First-principles data

Compound & Space group & Case & Method & Remark & Electron work function [eV] \\
\hline
LaIrGe2 & - & (001) film, about 9 Å thick, with Pt for the outermost Ir & BLYP & - & 3.38 \\
titanium tantalum silicide TiTaSi & - & slab model of the (100) surface, ~11 Å thick, indexed on the ordered crystal's axes, outermost Ti replaced by Nb & DFT (r2SCAN) & - & 4.27 \\
titanium niobium vanadium oxide Ti2NbVO8 & Imm2 & (100)-oriented surface, 9.8 Å thin film & DFT (r2SCAN) & - & 4.87 \\
Ru3Pt2Ni intermetallic & Cm & (010)-oriented surface, 8.1 Å thin film & DFT (r2SCAN) & doubtful & 4.71 \\
Ni5SiSe2 & I4/mmm & ultrathin sheet, 2-layer stack & v2-sregTM & - & 4.74 \\
manganese antimonide Mn3Sb & - & slab model of the (111) surface, roughly 9 angstroms thick & PBEsol+SOC & - & 4.36 \\
YScAuAg intermetallic & - & slab model of the (110) surface, thickness ~10 Å, Zn replacing the outermost Ag atoms & DFT (r2SCAN) & - & 3.59 \\
MgHfZn intermetallic & P4/nmm & (100)-oriented surface, 9.6 Å thin film & r²SCAN+SOC & - & 3.54 \\
barium silver germanide Ba4AgGe & C2/c & (001)-oriented surface, 12.3 Å thin film & HISS & - & 2.27 \\
ScPdAuZn & F-43m & (110) surface, 9.0 Å film & DFT-PBEsol & - & 4.22 \\
Au5Cu4 & - & (001) film, about 7 Å thick, with Ag for the outermost Au & SOGGA & - & 4.26 \\
V4Rh intermetallic & C2/m & (001)-oriented surface, 7.9 Å thin film & hybrid DFT (HSE06) & - & 3.89 \\
NbMo2Se4Te2 & Cm & sheet, 2 layers & rVV10 & - & 5.34 \\
BaPdAs & - & (11-20) film, about 9 Å thick, with Pt for the outermost Pd & hybrid DFT (HSE06) & - & 3.43 \\
Ni2AgAl3 intermetallic & P3m1 & (11-20)-oriented surface, 5.6 Å thin film & DFT (LDA) & - & 4.43 \\
MnSi2 & I4/mmm & (001) surface, 11.0 Å film & HISS & doubtful & 4.59 \\
BaAg5Ga2 intermetallic & Immm & (010)-oriented surface, 3.8 Å thin film & DFT-PBEsol & doubtful & 3.76 \\
Au8Zn2Sn intermetallic & C2/m & (001)-oriented surface, 12.8 Å thin film & DFT (r2SCAN) & - & 4.79 \\
Rh3In intermetallic & I4/mmm & (100)-oriented surface, 7.9 Å thin film & DFT-PBEsol & - & 4.88 \\
scandium cobalt silicide Sc3Co2Si4 & C2/m & (010)-oriented surface, 7.8 Å thin film & vdW-DF3-opt2 & - & 4.44 \\
Ba2SrMg intermetallic & P4mm & (110)-oriented surface, 6.0 Å thin film & BEEF-vdW & - & 2.60 \\
vanadium nitride V4N3 & I4/mmm & (100)-oriented surface, 6.1 Å thin film & DFT-PBEsol & - & 3.66 \\
lanthanum vanadium nitride La3V2N6 & I4/mmm & (101)-oriented surface, 3.8 Å thin film & hybrid DFT (HSE06) & - & 2.36 \\
YRhBi2 intermetallic & P4/nmm & (100)-oriented surface, 9.0 Å thin film & DFT-PBEsol & - & 3.81 \\
TiMoC & R3m & (11-20) surface, 4.5 Å film & DFT-PBEsol & - & 3.55 \\
hafnium sulfide Hf2S & P6_3/mmc & (11-20)-oriented surface, 5.0 Å thin film & hybrid DFT (HSE06) & - & 3.53 \\
TiRuRhZn intermetallic & - & slab model of the (110) surface, thickness ~8 Å, Ir replacing the outermost Rh atoms & mBEEF & - & 4.78 \\
Ti5Zn2Al intermetallic & I4/mmm & (100)-oriented surface, 5.9 Å thin film & hybrid DFT (HSE06) & - & 3.81 \\
Rh3Pt intermetallic & P4/mmm & (110)-oriented surface, 5.7 Å thin film & DFT (r2SCAN) & - & 5.15 \\
AgInSn2 intermetallic & P4/mmm & (110)-oriented surface, 11.7 Å thin film & optB88-vdW & - & 4.19 \\
barium magnesium germanide Ba3MgGe2 & Ibam & (010)-oriented surface, 7.7 Å thin film & BEEF-vdW & - & 2.32 \\
Y3RhNi intermetallic & P2_1/m & (010)-oriented surface, 3.9 Å thin film & r²SCAN+rVV10 & - & 2.86 \\